Computed values

Q: What does PET-OMAD-S+D3(BJ) (machine-learned potential) give for ScPS4 in P-1?
A: The formation energy is -1.09 eV/atom.

Q: What does r2SCAN+rVV10 give for a sheet of Hf2TiSe4Te2 in Cm (2 layers)?
A: The density of states within about 0.2 eV of the Fermi level is 0.210 states/eV per atom.

Task: estimate the r2SCAN+D3(BJ)-ATM+SOC result for Nb3W4Mo in P4mm.
Answer: density of states within about 0.2 eV of the Fermi level 0.531 states/eV per atom

Q: What does GGA-PBEsol give for a (11-20) film of CuO2Br (about 9 Å thick (on the ordered crystal's own axes))?
A: The magnetic moment is 0.02 μB/atom.

Q: What does HSEsol give for the (11-20) surface of Mg2HgZnTe4 in P3m1 (11.2 Å film)?
A: The ionization potential is 5.85 eV.

Task: estimate the HSE result for the Zr3NbN4 (11-20) surface in R-3m (4.8 Å film).
Answer: calculated band gap 0.00 eV

Q: What does RS-DDH give for Cs incorporated on the Ba sublattice in scheelite-type barium tungstate in I41/a (1 in 4) (remark: doubtful: the k-mesh, or the interpolation on it, may be too coarse)?
A: The calculated widest gap near the Fermi level is 5.602 eV and the calculated gap between filled and empty levels is 1.168 eV.

Task: estimate the HSE result for Cs3RbSc4S8 in R3m.
Answer: calculated band gap 2.77 eV

Q: What does HSE give for the (101) surface of rutile SnO2 in P42/mnm (5.3 Å film)?
A: The calculated band gap is 2.41 eV.
In the lab, bulk SnO2 (P42/mnm) shows a band gap of 3.6 eV (0 K).

Task: estimate the DFT-LDA result for the BaGa2Si2 (110) surface in Cmcm (11.9 Å film) (remark: doubtful: it includes the strain energy of another functional's geometry).
Answer: surface energy 0.97 J/m2

Q: What does HISS give for Rh15Ir2Pt19 in P-1 (far pair)?
A: The density of states within about 0.4 eV of the Fermi level is 0.987 states/eV per atom.

Task: estimate the HSE result for the Pb3SnS3Se (11-20) surface in R3m (6.3 Å film).
Answer: mean distance to the nearest neighbour 2.628 Å, distance between the film's outermost nuclei 4.266 Å and shortest distance between two atoms 2.382 Å

Task: estimate the r²SCAN result for Si incorporated on the Ge sublattice (next to 5 Ge, 2 Mo and 3 Ti) in TiMo2Ge6 in C222 (1 in 24).
Answer: lattice constant a 4.888 Å, lattice constant b 8.415 Å, lattice constant c 6.648 Å, mean distance from the doped site to its 10 nearest neighbours 2.709 Å and change in volume per atom -0.472 %

Task: estimate the TM result for the ThP2S6 (101) surface in P42/m (11.3 Å film) (remark: doubtful: it includes the strain energy of another functional's geometry).
Answer: surface energy 0.34 J/m2

Q: What does HSE give for a neutral Al vacancy defect in V4AuAlC2 in P-6m2 (32-atom cell)?
A: The density of states within about 0.4 eV of the Fermi level is 0.439 states/eV per atom.

Q: What does r²SCAN give for the Ba2CuZn (10-11) surface in P63/mmc (11.2 Å film)?
A: The work function is 2.22 eV.